Simulation summary

| compound | symmetry | case | functional | result |
|---|---|---|---|---|
| monoclinic Na3H6B | Cc | - | r²SCAN | enthalpy of formation -0.3 eV atom⁻¹ |
| cubic cesium sodium yttrium chloride (Cs2NaYCl6) | Fm-3m | - | PBE | bulk modulus 18 GPa |
| monoclinic UMnCd2O6 | C2/c | - | PBE+U | enthalpy of formation -2.3 eV atom⁻¹ |
| BiSb(BO3)2 | Pc | - | r²SCAN | ρ_calc 5.57 g/cm³; E_compound − E_competing phases 50 meV per atom; energy of cohesion 5.38 eV atom⁻¹ |
| monoclinic Fe2KRbS4 | C2 | - | r²SCAN | enthalpy of formation -1.0 eV atom⁻¹ |
| NiAs-type manganese(II) oxide | - | double counting: following, kelvin: 600 | PBEsol+DMFT at 600 K | magnetic-ion character at the poorer band edge in DMFT, set to 0 if gapless or if a wide band determines the gap 0.0 %; average long-lived magnetic moment of the Mn atoms from DMFT 4.8 Bohr magnetons |
| YRu3Si2 | Imma | - | r²SCAN | ρ_calc 7.83 g/cm³; E_compound − E_competing phases 101 meV per atom; energy of cohesion 6.10 eV atom⁻¹; total DOS at the Fermi energy 0.76 per eV per atom |
| cubic V2LiO4 | Fd-3m | - | r2SCAN+U | enthalpy of formation -2.5 eV atom⁻¹ |
| orthorhombic RuRbO4 | Pnma | bands: r2scan | r²SCAN | bandwidth W of the frontier d states 0.44 eV; maximum hopping amplitude t_max of the frontier d bands 0.068 eV; energy spread of the frontier d-orbital levels 0.08 eV |
| baddeleyite-type niobium oxynitride | - | - | r²SCAN | ε∞ (r2SCAN) 9.40 |
| rhombohedral BiAg3Cl6 | R-3 | - | DD-RSH-CAM with spin-orbit coupling | theoretical smallest vertical gap relative to the band gap Eg, both from DD-RSH-CAM 0.16 eV |
| tetragonal InCd2CuSe4 | I-4 | - | r2SCAN+rVV10 | net spin moment 0.0 μB per atom |
| tetragonal Ni2ZrP2 | I4/mmm | - | r²SCAN | theoretical VBM–CBM gap 0.0 eV |
| BaCdTe2 | I4/mcm | - | r2SCAN+rVV10 | net spin moment 0.0 μB per atom |
| MgAg2Sn | Pmma | - | PBE | ρ_calc 7.42 g/cm³; E_compound − E_competing phases 23 meV per atom; energy of cohesion 2.55 eV atom⁻¹; total DOS at the Fermi energy 0.26 per eV per atom |
| monoclinic PdSi2Se5 | Cm | - | optB86b-vdW | net spin moment 0.0 μB per atom |
| tetragonal lithium tetrahydroberyllate (Li2BeH4) | I41/a | - | DD-RSH-CAM | theoretical VBM–CBM gap 6.9 eV |
| triclinic Pd6As2Se11 | P1 | - | r²SCAN | E_compound − E_competing phases 38 meV per atom |
| scheelite-type cesium pertechnetate | I41/a | - | r2SCANh | net spin moment 0.0 μB per atom |
| tetragonal CmTlPb2Po4 | I-4m2 | - | r²SCAN | site magnetic moment (max.) 6.90 Bohr magnetons; magnetization 0.00 T; min(E_non-FM) − EFM -3.8 meV per magnetic atom |
| monoclinic Pb3C2O6F2 | Cm | - | r2SCAN+rVV10 | enthalpy of formation -1.8 eV atom⁻¹ |
| EuCu2 | Imma | - | r2SCAN+U, with Eu²⁺ and U = 5 eV | position of the lowest unoccupied 4f level (r2SCAN+U) 8.5 eV; top of the occupied 4f states (r2SCAN+U) -1.7 eV |
| cubic PbCaBa | F-43m | - | HSE06 | net spin moment 0.0 μB per atom |
| trigonal GdCmO3 | P3m1 | - | r²SCAN | enthalpy of formation -3.6 eV atom⁻¹ |